DFT results

cubic diamond (carbon), substitutional Li, q = +1, spin moment 2 μB, Li relaxed off-site, without phonon-carrier scattering
functional: PBEsol (partly with r2SCAN force constants) + T-matrix and Boltzmann transport
remark: the same calculation in r2SCAN missed its lab check on dopants that give free carriers; leaves out scattering by the defect's spin or reorientation; from a small supercell, whose images affect the defect strongly; rough, as a distortion around the defect is nearly unstable
κ_L at room temperature with 1 × 10¹⁷ defects/cm³: 2300 W m⁻¹ K⁻¹
phonon heat conductivity for 1 × 10¹⁸ defects per cubic centimetre at room temperature: 2170 W m⁻¹ K⁻¹
phononic thermal conductivity at room temperature with 1 × 10¹⁹ defects per cubic centimetre: 1520 W m⁻¹ K⁻¹
lattice thermal conductivity at room temperature for a defect concentration of 1 × 10²⁰ cm⁻³: 615 W m⁻¹ K⁻¹
phonon thermal conductivity at room temperature and a defect density of 1 × 10²¹ cm⁻³: 208 W m⁻¹ K⁻¹

4H-silicon carbide, Si vacancy, 4H, Si(k) site, q = +2, defect concentration 1×10²⁰ cm⁻³, free-carrier scattering neglected, directionally averaged
functional: HSE06 (partly with r2SCAN force constants) + T-matrix and Boltzmann transport
remark: the same calculation in r2SCAN missed its lab check on dopants that give free carriers; the defect's scattering is probably a little low; the change in the bonds probably reaches beyond the atoms calculated; rough, as its electronic state depends on the k-points; a lower structure may have been missed; this charge state may not be the stable one
lattice contribution to thermal conductivity at room temperature including boundary scattering with L_b = 20 nm: 21.0 W m⁻¹ K⁻¹
lattice contribution to thermal conductivity at room temperature including boundary scattering with L_b = 100 nm: 38.2 W m⁻¹ K⁻¹
lattice contribution to thermal conductivity at room temperature including boundary scattering with L_b = 1000 nm: 63.0 W m⁻¹ K⁻¹

m-hafnium oxide, P at the O position, O_3c site, defect charge +5, P relaxed to an interstitial-like position next to the vacated site, without scattering by free carriers, averaged over x, y and z
functional: r2SCAN + T-matrix and Boltzmann transport
remark: this method missed its lab check on dopants that give free carriers; the defect's scattering is probably a little low; the host's anharmonic force constants fit less well than usual
κ_L at room temperature with 1 × 10¹⁷ defects/cm³: 13.0 W m⁻¹ K⁻¹
phonon heat conductivity for 1 × 10¹⁸ defects per cubic centimetre at room temperature: 12.9 W m⁻¹ K⁻¹
phononic thermal conductivity at room temperature with 1 × 10¹⁹ defects per cubic centimetre: 12.2 W m⁻¹ K⁻¹
lattice thermal conductivity at room temperature for a defect concentration of 1 × 10²⁰ cm⁻³: 8.76 W m⁻¹ K⁻¹
phonon thermal conductivity at room temperature and a defect density of 1 × 10²¹ cm⁻³: 3.99 W m⁻¹ K⁻¹

corundum-type gallium oxide, H at the O position, defects of charge +1 at 1×10²⁰ cm⁻³, no scattering by free electrons or holes, mean over crystal directions
functional: r2SCAN + T-matrix and Boltzmann transport
remark: this method missed its lab check on dopants that give free carriers; the defect's scattering is probably a little low
LTC at room temperature with the defect modelled solely by changes in interatomic force constants: 15.2 W m⁻¹ K⁻¹